Calculated properties

Crystal	Space group	Theory	Minimum Mg–Tl interatomic distance [Å]
Mg2Tl	P-62m	r2SCAN	2.93